Simulation summary

| crystal | symmetry | case | functional | remark | result |
|---|---|---|---|---|---|
| Nb4N3 | I4/mmm | Ag impurity, chemical potentials bounded by the elemental phases or spontaneous vacancy formation, competing compounds not considered | PBEsol on r2SCAN geometries | the same calculation in r2SCAN missed its lab check | equilibrium activation energy for diffusion by the Nb vacancy mechanism, relative to its most stable site (Nb-rich limit) 5.38 eV; equilibrium E_a for Nb-vacancy-assisted diffusion from the ground-state site, N-rich 3.35 eV |
| NbN | P-6m2 | Ca impurity, chemical potentials bounded by the elemental phases or spontaneous vacancy formation, competing compounds not considered | r2SCAN meta-GGA | this method missed its lab check; a structure wasn't relaxed in its final electronic state; this route is in doubt | equilibrium activation energy for diffusion by the Nb vacancy mechanism, relative to its most stable site (Nb-rich limit) 6.04 eV; equilibrium E_a for Nb-vacancy-assisted diffusion from the ground-state site, N-rich 3.38 eV |
| NbSi2 | P6222 | Cr impurity, chemical potentials bounded by the elemental phases or spontaneous vacancy formation, competing compounds not considered | PBEsol on r2SCAN geometries | the same calculation in r2SCAN missed its lab check; this route is in doubt | equilibrium activation energy for diffusion by the Nb vacancy mechanism, relative to its most stable site (Nb-rich limit) 8.57 eV; equilibrium E_a for Nb-vacancy-assisted diffusion from the ground-state site, Si-rich 6.59 eV |